Computed values

| Formula | Space group | Case | Functional | Result |
|---|---|---|---|---|
| Hf7ZrO16 | P-1 | (11-3) surface, ending in 4 O over 4 O and 4 O | r2SCAN meta-GGA | shift of the outer O atoms toward the vacuum, relative to the slab midplane 0.00 angstrom |
| Gd2Cu2Cd intermetallic | P4/mbm, no. 127 | (201) slab, terminated by Cu over Gd | r2SCAN meta-GGA | shift of the outer Cu atoms toward the vacuum, relative to the slab midplane -0.22 angstrom |
| lead phosphide PbP7 | P21/c, no. 14 | (011) slab, terminated by P over Pb | r2SCAN meta-GGA | shift of the outer P atoms toward the vacuum, relative to the slab midplane -1.23 angstrom |
| ordered In0.5Al0.5Sb | I-42d, no. 122 | (110) slab, terminated by Sb over InAl | r²SCAN+rVV10 | shift of the outer Sb atoms toward the vacuum, relative to the slab midplane 0.28 angstrom |
| bcc thallium | - | (100) slab, terminated by a half layer of Tl over Tl | r2SCAN meta-GGA | shift of the outer Tl atoms toward the vacuum, relative to the slab midplane -0.42 angstrom |
| Ca4SiN4 | P21/c, no. 14 | (100) slab, terminated by Ca over N | r2SCAN meta-GGA | shift of the outer Ca atoms toward the vacuum, relative to the slab midplane 0.01 angstrom |
| Zr3Ru4Sb | R-3m | (10-11) surface, ending in half a plane of Sb over Ru | r2SCAN meta-GGA | shift of the outer Sb atoms toward the vacuum, relative to the slab midplane -0.09 angstrom |
| SmPdAl intermetallic | Pnma, no. 62 | (101) slab, terminated by Sm over Pd | r2SCAN meta-GGA | shift of the outer Sm atoms toward the vacuum, relative to the slab midplane -0.12 angstrom |
| calcium nickel ruthenium oxide Ca2NiRuO6 | C2/m, no. 12 | (20-1) slab, terminated by a half layer of O over a half layer of Ru, a half layer of O and Ca | r2SCAN meta-GGA | shift of the outer O atoms toward the vacuum, relative to the slab midplane -0.14 angstrom |
| pentahydroborite (CaB2O(OH)6·2H2O) | - | (001) slab, terminated by H over OH | r²SCAN+rVV10 | shift of the outer H atoms toward the vacuum, relative to the slab midplane 0.11 angstrom |
| lanthanum ditelluride | P4/nmm, no. 129 | (100) slab, terminated by a half layer of LaTe2 over LaTe2 | r²SCAN+rVV10 | shift of the outer La atoms toward the vacuum, relative to the slab midplane -0.42 angstrom |
| BaMgAu2Zn2 intermetallic | P-3m1, no. 164 | (10-10) slab, terminated by AuZn over BaMg | r2SCAN meta-GGA | shift of the outer Au atoms toward the vacuum, relative to the slab midplane -0.26 angstrom; shift of the outer Zn atoms toward the vacuum, relative to the slab midplane -0.10 angstrom |
| C15 HoPt2 | - | (100) slab, terminated by a half layer of Ho over 2 Pt | r2SCAN meta-GGA | shift of the outer Ho atoms toward the vacuum, relative to the slab midplane -0.23 angstrom |
| Ba2La2ZnW2O12 | R-3, no. 148 | (0001) slab, terminated by Ba over 3 O | r2SCAN meta-GGA | shift of the outer Ba atoms toward the vacuum, relative to the slab midplane -0.22 angstrom |
| DySe | Fm-3m | (100) surface, ending in DySe over DySe | r2SCAN meta-GGA | shift of the outer Se atoms toward the vacuum, relative to the slab midplane 0.30 angstrom; shift of the outer Dy atoms toward the vacuum, relative to the slab midplane -0.20 angstrom |
| barium rhodium germanide BaRh2Ge2 | I4/mmm, no. 139 | (101) slab, terminated by a half layer of Ba over Rh | r2SCAN meta-GGA | shift of the outer Ba atoms toward the vacuum, relative to the slab midplane -0.14 angstrom |
| Na6(PO4)2·H2O | C2/c | (001) surface, ending in O over Na | r2SCAN meta-GGA | shift of the outer O atoms toward the vacuum, relative to the slab midplane -0.08 angstrom |
| yttrium ruthenium silicide YRuSi | Pnma, no. 62 | (100) slab, terminated by Y over Ru | r2SCAN meta-GGA | shift of the outer Y atoms toward the vacuum, relative to the slab midplane -0.17 angstrom |
| Y3Rh intermetallic | Pnma, no. 62 | (010) slab, terminated by Y over YRh | r2SCAN meta-GGA | shift of the outer Y atoms toward the vacuum, relative to the slab midplane -0.17 angstrom |
| Bi2OS2 | Cmc21, no. 36 | (010) slab, terminated by S over Bi | r2SCAN meta-GGA | shift of the outer S atoms toward the vacuum, relative to the slab midplane -0.15 angstrom |
| Ba3NF3 | P21/m | (001) surface, ending in F over Ba | r2SCAN meta-GGA | shift of the outer F atoms toward the vacuum, relative to the slab midplane -0.16 angstrom |
| MgCl2·H2O | Pnma, no. 62 | (100) slab, terminated by Cl over H | r²SCAN+rVV10 | shift of the outer Cl atoms toward the vacuum, relative to the slab midplane 0.18 angstrom |
| C5H9ErN2O8 | C2221 | (100) surface, ending in half a plane of H6C4 over 2 H | r²SCAN+rVV10 | shift of the outer C atoms toward the vacuum, relative to the slab midplane 0.70 angstrom |
| C4H5LiO2 | C2/c, no. 15 | (100) slab, terminated by H over HC | r²SCAN+rVV10 | shift of the outer H atoms toward the vacuum, relative to the slab midplane 0.01 angstrom |
| thulium rhodium germanide TmRhGe | Pnma, no. 62 | (101) slab, terminated by Tm2Ge over Rh | r2SCAN meta-GGA | shift of the outer Tm atoms toward the vacuum, relative to the slab midplane -0.09 angstrom; shift of the outer Ge atoms toward the vacuum, relative to the slab midplane -0.01 angstrom |
| Ni2Pt7 intermetallic | P-31m, no. 162 | (10-11) slab, terminated by NiPt2 over 3 Pt | r2SCAN meta-GGA | shift of the outer Pt atoms toward the vacuum, relative to the slab midplane -0.17 angstrom; shift of the outer Ni atoms toward the vacuum, relative to the slab midplane -0.22 angstrom |
| CaAg2 intermetallic | Imma, no. 74 | (101) slab, terminated by 2 Ag over Ca | r2SCAN meta-GGA | shift of the outer Ag atoms toward the vacuum, relative to the slab midplane -0.02 angstrom |
| Mg4Pd3Au intermetallic | R-3m, no. 166 | (10-11) slab, terminated by a half layer of Au over Mg | r2SCAN meta-GGA | shift of the outer Au atoms toward the vacuum, relative to the slab midplane -0.24 angstrom |
| calcium nickel oxide CaNi3O4 | Pm-3n, no. 223 | (110) slab, terminated by a half layer of CaO2 over Ni | r²SCAN+U | shift of the outer Ca atoms toward the vacuum, relative to the slab midplane -0.11 angstrom |
| zinc-blende CdS | F-43m | (100) surface, ending in half a plane of Cd over S | r2SCAN meta-GGA | shift of the outer Cd atoms toward the vacuum, relative to the slab midplane -1.17 angstrom |
| Sr3Hf2O7 | Ccce | (010) surface, ending in O over Sr | r2SCAN meta-GGA | shift of the outer O atoms toward the vacuum, relative to the slab midplane -0.02 angstrom |
| yttrium rhodium silicide Y3Rh2Si3 | Cmcm, no. 63 | (100) slab, terminated by Y3Rh2Si3 over Y3Rh2Si3 | r2SCAN meta-GGA | shift of the outer Y atoms toward the vacuum, relative to the slab midplane -0.06 angstrom; shift of the outer Rh atoms toward the vacuum, relative to the slab midplane -0.17 angstrom |